CuSSb in Pnma; r²SCAN; mean atomic volume: 22 Å³/atom
GeIn2N4Zn in I-42m; HSE06; E_f: 0.0 eV per atom
AlLa3MgS7 in P6_3; HSEsol; E_f: -2.1 eV per atom
ZrPtGa in Pnma; r²SCAN; mean atomic volume: 18 Å³/atom
Ag5Pd4 in I4/mmm, (301) face; RPBE; E_ads(O) from RPBE: 1.644 eV; ΔE_OOH* (RPBE): 4.08 eV; RPBE-calculated ΔE_ads(O) − ΔE_ads(OOH): -2.43 eV
EuPd4Pr in F-43m; r²SCAN; E_f: -0.8 eV per atom
K2LiGaAs2 in Ibam; r²SCAN+rVV10; calculated bandgap energy: 1.5 eV
As2Sn in Pa-3; r²SCAN+rVV10; magnetic moment per atom: 0.0 μB per atom
quadruple perovskite Cu3Fe4O12Y in Im-3, (100) face; r²SCAN; surface energy: 1.4 J/m²
Pd13Sn2 in P-1, (2-10) face; RPBE; vacuum work function: 4.8 eV
AcNb4O6 in P4/mmm; r²SCAN; magnetic moment per atom: 0.0 μB per atom
spinel MgO4Rh2; HSE06 with spin-orbit coupling where it matters, over all directions; effective mass of electrons: 0.60 mₑ
Ag2GeTe4Zn in I-4; r²SCAN+rVV10; modulus of rigidity: 16 GPa; modulus of elasticity in tension: 44 GPa
tetragonal spinel LiNbO4Zn in P4_322; r²SCAN+rVV10; B_0: 128 GPa
Ga3AlNb12O36 in Cm; r²SCANh; calculated E_g (with SOC): 3.92 eV; crystal density: 5.17 g/cm³; signed distance to the hull of all other phases (positive above): 102 meV per atom
CsGaP in C2/m; r²SCAN+rVV10; crystal density: 3.66 g/cm³; signed distance to the hull of all other phases (positive above): 128 meV per atom; E_coh: 2.87 eV per atom; DOS at E_F: 0.33 per eV per atom
HO2Tb in P2_1/m; HSE06 (remark: 4f levels left out); calculated E_g^dir: 5.65 eV
C2GaHf3 in P6_3/mmc, neutral vacancy on the Ga sublattice (V(Ga)), Ga-rich; r²SCAN; formation energy E_f: 2.9 eV
CdSnSbAs in Cc; r²SCAN; B_0: 48 GPa
ordered Mg0.5Cd0.5SiP2 in I-4; r²SCAN; crystal density: 3.13 g/cm³; E_coh: 3.62 eV per atom
AcPdSi in P63/mmc; r²SCAN; crystal density: 8.27 g/cm³; signed distance to the hull of all other phases (positive above): -27 meV per atom; E_coh: 5.03 eV per atom; DOS at E_F: 0.67 per eV per atom
OZr3 in R32; r²SCAN+rVV10; modulus of rigidity: 69 GPa; modulus of elasticity in tension: 177 GPa
InKO2 in R-3m; r²SCAN; mean atomic volume: 14 Å³/atom
CaAu2 in Imma; r²SCAN (remark: another defect is cheaper); lowest antisite pair formation energy: 1.58 eV
AuBe2Rh in Fm-3m, (110) face; r²SCAN; surface energy: 1.7 J/m²
MoS2 in P6_3/mmc, S-site N (N(S)); r²SCAN+rVV10, against HSE06's band edges (remark: relaxed again to a volume 9% larger than its try's); defect acceptor level above the valence band edge: 0.14 eV; distance of the deepest charge transition level from the closer band edge: 0.14 eV
La3O10ReTa in Cm; r²SCAN; B_0: 108 GPa
AlGaSrTe4 in P4/nbm, (100) face; the study of adsorption in HSE06+D4 (starting from r²SCAN+rVV10's structures); adsorption energy ΔE_H calculated with HSE06+D4: 1.45 eV
NPtTi2 in Cmcm; r²SCAN; modulus of rigidity: 92 GPa; modulus of elasticity in tension: 243 GPa
Al4CdSSb4 in R3m; the study of doping limits (r²SCAN+rVV10, against HSE06's band edges); depth of the n-type pinning level below the bottom of the conduction band: 0.56 eV; p-type doping limit above the VBM: 0.04 eV; doping limit (lesser of n-type and p-type): 0.04 eV
B6Nb5 in Cmmm; r²SCAN; magnetic moment per atom: 0.0 μB per atom
Ca2Rh12Sn7 in P-6; the RPA on formation and cohesion (on r²SCAN's orbitals) (remark: from white Sn); RPA-calculated E_form: -0.48 eV per atom